DFT results

HSE predicts that Ti3AuN in Pm-3m has a calculated band gap of 0.0 eV.

r²SCAN predicts that Zn4SeS3F4 in P1 has a heat of formation of -1.5 eV per atom.

GGA-PBEsol predicts that Ba2PdCu in R3m has a heat of formation of -0.3 eV per atom.

HISS+SOC predicts that RuPt2NiAl4 in Cmmm has a calculated band gap of 0.0 eV.

DFT-LDA predicts that CdB2O4 in Cccm (+1.6% uniaxial strain along [100]) has a calculated band gap of 2.9 eV.

RPA@r2SCAN predicts that V2WIn in P4/mmm (remark: doubtful: it includes the strain energy of another functional's geometry) has a heat of formation of 0.0 eV per atom.

HSE gives Au2GeSe3 in Imm2 a density of states within about 0.2 eV of the Fermi energy of 0.123 states/eV per atom.

rVV10 predicts that InGa3Se4I4 in P1 has a volume of 33 A^3/atom.